Calculated properties

complex of one oxygen vacancy and 2 hydrogen atoms near the a-HfO2/a-SiO2 interface (1.2 Å from interface 1 on the amorphous HfO2 side) was studied in HISS (remark: one site in one model; a metastable level in HSE06; a nearby site is lower; a lower state of another sort isn't counted; the same calculation in HSE06 missed its lab check), where its transition level above valence band of amorphous HfO2 (+2/+1) equals 5.23 eV and its transition level above valence band of amorphous HfO2 (+1/0) equals 2.67 eV. Within TASK, an O vacancy with added 2 H near the interface of amorphous HfO2 on amorphous Al2O3 (0.1 Å into the amorphous Al2O3 from interface 1) (remark: one site in one model; a metastable level in HSE06; includes a wider rearrangement of the stack; the same calculation in HSE06 missed its lab check) is found to have a transition level above valence band of amorphous HfO2 (+2/+1) of 4.97 eV and a transition level above valence band of amorphous HfO2 (+1/0) of 1.08 eV.